Simulation summary

Formula  Space group  Theory  Result
Sr<sub>2</sub>BeN<sub>2</sub>  No. 12  diffusion Monte Carlo on cohesion (with LDA's fixed nodes)  cohesive energy by diffusion Monte Carlo 4.10 eV per atom
RbDy<sub>2</sub>Ag<sub>3</sub>Te<sub>5</sub>  No. 63  r2SCAN+rVV10  bulk modulus 37 GPa